the gas-phase dissociation PMe2(NCO) → PMe2 + NCO was studied in CCSD(T)//ωB97X-D3(BJ) (remark: not checked against measurements), where its dissociation energy at 0 K equals 3.89 eV.

Within PBE0-D3(BJ)//ωB97X-D3(BJ), the gas-phase dissociation NbMe5 → NbMe4 + CH3 (remark: not checked against measurements) is found to have a dissociation energy at 0 K of 1.85 eV.

Within ωB97M-V//ωB97X-D3(BJ), the gas-phase dissociation AlMe2(iPr) → AlMe2 + iPr (remark: not checked against measurements) is found to have a dissociation energy at 0 K of 3.14 eV.

the gas-phase dissociation MoCl5(AsH3) → MoCl5 + AsH3 was studied in PBE0-D3(BJ)//ωB97X-D3(BJ) (remark: not checked against measurements), where its dissociation energy at 0 K equals 0.49 eV.

the gas-phase dissociation Al(iPr)2 → Al(iPr) + iPr was studied in ωB97M-V//ωB97X-D3(BJ) (remark: not checked against measurements), where its dissociation energy at 0 K equals 1.34 eV.

Within CCSD(T)//ωB97X-D3(BJ), the splitting of a free Ga(O)H molecule into neutral GaO and H fragments (remark: not checked against measurements) is found to have a dissociation energy at 0 K of 3.08 eV.

the reaction Cu(OAc)2(g) → Cu(OAc)(g) + OAc(g) was studied in B2GP-PLYP-D3(BJ)//ωB97X-D3(BJ) (remark: not checked against measurements), where its dissociation energy at 0 K equals 3.02 eV.

the splitting of a free GeH2FCl molecule into neutral GeH2F and Cl fragments was studied in B2GP-PLYP-D3(BJ)//ωB97X-D3(BJ) (remark: not checked against measurements), where its dissociation energy at 0 K equals 4.17 eV.

Within CCSD(T)//ωB97X-D3(BJ), the splitting of a free TiFCl molecule into neutral TiCl and F fragments (remark: not checked against measurements) is found to have a dissociation energy at 0 K of 6.55 eV.

the splitting of a free SiF2Br2 molecule into neutral SiF2Br and Br fragments was studied in PBE0-D3(BJ)//ωB97X-D3(BJ) (remark: not checked against measurements), where its dissociation energy at 0 K equals 4.00 eV.

the gas-phase dissociation GaH(NMe3) → GaH + NMe3 was studied in PBE0-D3(BJ)//ωB97X-D3(BJ) (remark: not checked against measurements), where its dissociation energy at 0 K equals 0.61 eV.

Within PBE0-D3(BJ)//ωB97X-D3(BJ), the gas-phase dissociation WCp(CO) → W(CO) + Cp (remark: not checked against measurements; a ground state's spin is unsure) is found to have a dissociation energy at 0 K of 4.53 eV.

Within CCSD(T)//ωB97X-D3(BJ), the gas-phase dissociation AlMe2Cl → AlMe2 + Cl (remark: not checked against measurements) is found to have a dissociation energy at 0 K of 5.28 eV.

Within B2GP-PLYP-D3(BJ)//ωB97X-D3(BJ), the gas-phase dissociation PH2(NMe2) → PH(NMe2) + H (remark: not checked against measurements) is found to have a dissociation energy at 0 K of 3.04 eV.

Within ωB97M-V//ωB97X-D3(BJ), the gas-phase dissociation VCl3(OEt) → VCl2(OEt) + Cl (remark: not checked against measurements) is found to have a dissociation energy at 0 K of 2.98 eV.

the gas-phase dissociation AsN → As + N (parent molecule: arsenic mononitride) was studied in ωB97M-V//ωB97X-D3(BJ) (remark: not checked against measurements), where its dissociation energy at 0 K equals 4.65 eV.

Within r2SCAN-D4//ωB97X-D3(BJ), the gas-phase dissociation Se2 → Se + Se (parent molecule: diselenium) (remark: not checked against measurements) is found to have a dissociation energy at 0 K of 3.66 eV.

the gas-phase dissociation V(O)Me2 → V(O)Me + CH3 was studied in CCSD(T)//ωB97X-D3(BJ) (remark: not checked against measurements; some of this molecule's thresholds have a large triples correction), where its dissociation energy at 0 K equals 2.68 eV.

the gas-phase dissociation BMe(NEt2) → BMe + NEt2 was studied in ωB97M-V//ωB97X-D3(BJ) (remark: not checked against measurements), where its dissociation energy at 0 K equals 3.97 eV.

Within ωB97M-V//ωB97X-D3(BJ), the gas-phase dissociation ScCl2(SMe) → ScCl2 + SMe (remark: not checked against measurements; unsure, as CCSD(T) disagrees) is found to have a dissociation energy at 0 K of 3.61 eV.

the gas-phase dissociation CuMe → Cu + CH3 was studied in ωB97M-V//ωB97X-D3(BJ) (remark: not checked against measurements), where its dissociation energy at 0 K equals 2.45 eV.

the gas-phase dissociation GaF3(CO) → GaF2(CO) + F was studied in PBE0-D3(BJ)//ωB97X-D3(BJ) (remark: not checked against measurements), where its dissociation energy at 0 K equals 5.25 eV.

the gas-phase dissociation Ni(EtCp)H → NiH + EtCp was studied in PBE0-D3(BJ)//ωB97X-D3(BJ) (remark: not checked against measurements), where its dissociation energy at 0 K equals 2.76 eV.

Within ωB97M-V//ωB97X-D3(BJ), the gas-phase dissociation GeMe2(tBu) → GeMe(tBu) + CH3 (remark: not checked against measurements) is found to have a dissociation energy at 0 K of 2.09 eV.

Within PBE0-D3(BJ)//ωB97X-D3(BJ), the gas-phase dissociation Ir(SiH3)(CO)2 → Ir(SiH3)(CO) + CO (remark: not checked against measurements) is found to have a dissociation energy at 0 K of 2.18 eV.

the splitting of a free InI2 molecule into neutral InI and I fragments was studied in PBE0-D3(BJ)//ωB97X-D3(BJ) (remark: not checked against measurements), where its dissociation energy at 0 K equals 1.11 eV.

Within ωB97M-V//ωB97X-D3(BJ), the reaction Mo(CO)3(NH3)(g) → Mo(CO)3(g) + NH3(g) (remark: not checked against measurements) is found to have a dissociation energy at 0 K of 1.24 eV.

P2H4 → PH2 + PH2 (gas phase) (parent molecule: diphosphane) was studied in CCSD(T)//ωB97X-D3(BJ) (remark: not checked against measurements), where its dissociation energy at 0 K equals 2.36 eV.

Within PBE0-D3(BJ)//ωB97X-D3(BJ), the gas-phase dissociation PhNO2 → Ph + NO2 (parent molecule: nitrobenzene) (remark: not checked against measurements) is found to have a dissociation energy at 0 K of 3.03 eV.

Within B2GP-PLYP-D3(BJ)//ωB97X-D3(BJ), the gas-phase dissociation RuCpMe(CO) → RuMe(CO) + Cp (remark: not checked against measurements) is found to have a dissociation energy at 0 K of 4.02 eV.

the gas-phase dissociation IrCp(CO)(PMe3) → IrCp(PMe3) + CO was studied in B2GP-PLYP-D3(BJ)//ωB97X-D3(BJ) (remark: not checked against measurements), where its dissociation energy at 0 K equals 3.49 eV.

Within B2GP-PLYP-D3(BJ)//ωB97X-D3(BJ), the splitting of a free SiHFBr2 molecule into neutral SiHFBr and Br fragments (remark: not checked against measurements) is found to have a dissociation energy at 0 K of 4.00 eV.